| compound | space group | functional | result |
|---|---|---|---|
| Ta₅Mo | No. 65 | PET-OMat-S (machine-learned potential) | shear modulus (Hill average) 38.35 GPa; Young's modulus (Hill average) 108.0 GPa; highest zone-centre vibration of the computed cell 183.4 cm⁻¹; Poisson's ratio (Hill average) 0.408; longitudinal speed of sound in a polycrystal 3.980 km/s; transverse speed of sound in a polycrystal 1.569 km/s |
| ordered WNbSi₁.₅Ge₀.₅ | No. 6 | PET-OMAD-S (machine-learned potential) | shear modulus (Hill average) 51.59 GPa; Young's modulus (Hill average) 141.1 GPa; Poisson's ratio (Hill average) 0.367; longitudinal speed of sound in a polycrystal 5.093 km/s; transverse speed of sound in a polycrystal 2.331 km/s; elastic Debye temperature 313.5 K |
| AlSc4Zr | P4/mmm | MACE-MPA-0 (machine-learned potential) | shear modulus (Hill average) 35.12 GPa; Young's modulus (Hill average) 87.78 GPa; elastic constant C11 115.2 GPa; elastic constant C12 5.00 GPa; elastic constant C13 50.95 GPa; elastic constant C33 84.68 GPa |
| ordered AuSn₀.₂₅Ge₀.₇₅As | No. 1 | DFT (PBEsol) | shear modulus (Hill average) 31.54 GPa; Young's modulus (Hill average) 82.04 GPa; highest zone-centre vibration of the computed cell 252.7 cm⁻¹; energy of mixing from AuSnAs and AuGeAs in the C2 structure 7.450 meV/atom; Poisson's ratio (Hill average) 0.301; longitudinal speed of sound in a polycrystal 3.513 km/s |
| Sc₂HfN₃ | No. 71 | PET-OMAD-S (machine-learned potential) | shear modulus (Hill average) 176.7 GPa; Young's modulus (Hill average) 414.4 GPa; Poisson's ratio (Hill average) 0.173; longitudinal speed of sound in a polycrystal 7.616 km/s; transverse speed of sound in a polycrystal 4.790 km/s; elastic Debye temperature 702.5 K |
| ordered In₀.₈Al₀.₂As | No. 82 | PET-OMat-S (machine-learned potential) | shear modulus (Hill average) 28.07 GPa; Young's modulus (Hill average) 71.19 GPa; elastic constant C11 82.57 GPa; elastic constant C12 32.23 GPa; elastic constant C13 38.73 GPa; elastic constant C33 76.23 GPa |
| Ba3SnN | Pm-3m | PET-OMAD-S (machine-learned potential) | shear modulus (Hill average) 14.14 GPa; Young's modulus (Hill average) 37.18 GPa; elastic constant C11 46.04 GPa; elastic constant C12 27.21 GPa; elastic constant C44 18.57 GPa; Poisson's ratio (Hill average) 0.315 |
| CdPbP₂ | No. 122 | PET-OMAD-S (machine-learned potential) | shear modulus (Hill average) 23.68 GPa; Young's modulus (Hill average) 62.12 GPa; elastic constant C11 73.92 GPa; elastic constant C12 44.57 GPa; elastic constant C13 45.22 GPa; elastic constant C33 76.32 GPa |
| ordered Sc₀.₅In₀.₅N | No. 47 | PET-OMAD-S (machine-learned potential) | shear modulus (Hill average) 110.2 GPa; Young's modulus (Hill average) 275.2 GPa; Poisson's ratio (Hill average) 0.249; longitudinal speed of sound in a polycrystal 7.081 km/s; transverse speed of sound in a polycrystal 4.094 km/s; elastic Debye temperature 593.3 K |
| CuGaSiO₄ | No. 74 | DFT (PBEsol) | shear modulus (Hill average) 42.96 GPa; Young's modulus (Hill average) 118.3 GPa; Poisson's ratio (Hill average) 0.377; longitudinal speed of sound in a polycrystal 6.298 km/s; transverse speed of sound in a polycrystal 2.797 km/s; elastic Debye temperature 440.1 K |
| CdO | No. 176 | DFT (PBEsol) | shear modulus (Hill average) 12.69 GPa; Young's modulus (Hill average) 36.17 GPa; elastic constant C11 93.86 GPa; elastic constant C12 65.18 GPa; elastic constant C13 76.92 GPa; elastic constant C33 114.0 GPa |
| CdHg2Zn3Te6 | P3m1 | DFT (PBEsol) | shear modulus (Hill average) 17.43 GPa; Young's modulus (Hill average) 46.29 GPa; elastic constant C11 70.40 GPa; elastic constant C12 32.10 GPa; elastic constant C13 29.53 GPa; elastic constant C33 81.61 GPa |